DFT results

compound  case  method  remark  base-10 logarithm of the uptake rate on Mo(110) relative to SiO2 at 250 °C  base-10 logarithm of the uptake rate on Mo(110) relative to SiO2 at 400 °C  base-10 logarithm of the uptake rate on Mo(110) relative to SiO2 at 550 °C
clean Mo(110) vs. amorphous SiO2 with 4.1 OH/nm²  initial uptake of MoCl5 after the inhibitor imidazole (100 Pa; a layer with a one-molecule gap in each cell wherever it stays), precursor at 10 Pa  transition-state theory on optB88-vdW//r2SCAN+rVV10 (no better than guessing on published processes)  r2SCAN+rVV10 missed its lab check on sticking probabilities; first steps on ideal surfaces, not a film's selectivity; one patch of a glass that a learned potential made; the slab has a lower form; this approach missed its lab check on selectivity; uptake on Mo(110) may be too high; uptake on SiO2 may be too low  0.0  0.4  1.0